Computed values

Q: What does RPBE on rescaled r2SCAN geometries give for a free-standing 1.12 nm thick (111) film of RuAl (Pm-3m) (13 atomic layers, both faces Al-terminated, with 6.5 O atoms/nm² adsorbed in an ordered layer on the top face)?
A: The density of states at the Fermi level (per atom of the conductor) is 0.942 states/(eV atom).

Q: What does LDA on PBEsol geometries give for Co$_{35}$Mo$_{65}$ in the amorphous state (melt-quenched, ferromagnetic initial moments) (remark: a learned potential made the glass)?
A: The density of states at the Fermi level is 1.1 states/(eV atom).

Q: What does RPBE on rescaled r2SCAN geometries give for an unsupported nanowire of diameter 0.8 nm with its axis along [100], made of W$_{2}$N (ditungsten nitride) (I4$_{1}$/amd) (18 atoms per unit cell, composition W$_{12}$N$_{6}$) (remark: partly reconstructed from the ideal cut)?
A: The density of states at the Fermi level is 0.904 states/(eV atom).

Task: estimate the PBEsol on rescaled r2SCAN geometries result for a free-standing 0.81 nm diameter [2-1-10] nanowire of Ta2N (P-3m1) (12 atoms per repeat, as Ta8N4).
Answer: density of states at the Fermi level 0.781 states/(eV atom)